Compound & Symmetry & System & Theory & Remark & Result \\
\hline
Ge3Si3N8 & R3 & In substituting for Si, 1 in 6 & AM05 & doubtful: it includes the strain energy of another functional's geometry & ΔE$_{sub}$ 4.06 eV \\
Ta$_2$VC$_3$ & Immm, No. 71 & (001) slab, film thickness 18.3 Å & PBE & - & density of states N(E) averaged over approximately E$_F$ ± 0.2 eV 0.512 states/eV per atom \\